Calculated properties

| Compound | Space group | System | Theory | Workfunction [eV] |
|---|---|---|---|---|
| LaScGa2 (110) surface | No. 225 | 10.0 Å thick film | LDA | 3.50 |
| Rh4Ni3Ge (100) surface | No. 139 | 7.6 Å thick film | PBEsol | 5.04 |
| ordered InP0.8As0.2 (11-20) surface | No. 166 | 5.8 Å thick film | r²SCAN+SOC | 4.76 |
| Mg6InGa5 | C2/m | (010) surface, 19.3 Å film | HSEsol | 3.85 |